Calculated properties

HSE06 predicts that Ag2Mn2TiSe6 (P-31m) has a computed bandgap of 0.00 eV.

r2SCAN predicts that BeAg2SnSe4 (I-42m, #121) (+2% biaxial strain in the (001) plane) (remark: doubtful: the gap is so narrow that the bands may be crossed or inverted) has a computed bandgap of 0.09 eV.

PBEsol predicts that In2SnSe3 (P21/m, #11) has a computed bandgap of 0.00 eV.

WC predicts that SnSi5 (P2/c, #13) has a computed bandgap of 0.17 eV.

HSE06 gives GaBNP (C2/m, #12) a computed bandgap of 2.09 eV.

SCAN predicts that RuO4 (C2/c, #15) (at 3 GPa) has a computed bandgap of 2.36 eV.

CAM-B3LYP gives Li2TiI6 (P-31m, #162) a computed bandgap of 4.55 eV.

HSE12s predicts that Fe5Ni6Ga (C2/m, #12) has a computed bandgap of 0.00 eV.

N12-SX gives C4H4N8O2 (P21/c, #14) (at 3 GPa) a computed bandgap of 3.22 eV.

HSEsol gives NiPd3InSn (P3m1, #156) a computed bandgap of 0.00 eV.

rev-vdW-DF2 predicts that ScGe2SbTe5 (P3m1, #156) (+1% biaxial strain in the (0001) plane) has a computed bandgap of 0.38 eV.

HSE06 predicts that InB3N4 (Amm2, #38) (+1.5% biaxial strain in the (010) plane, other dimensions held) has a computed bandgap of 1.97 eV.